Computed values

* CuAl3Se5 (P1), holes: HSE06 + spin-orbit coupling maximum S²σ/τ at 300 K for abs(S) ≥ 100 μV/K 10 ×10¹⁰ W/(m K² s)
* Ca2LuNbO6 (P21/c), electrons: r2SCAN + spin-orbit coupling highest power factor normalised by the relaxation time at 300 K 21 ×10¹⁰ W/(m K² s), highest power factor normalised by the relaxation time at 600 K 44 ×10¹⁰ W/(m K² s), highest power factor normalised by the relaxation time at 900 K 55 ×10¹⁰ W/(m K² s)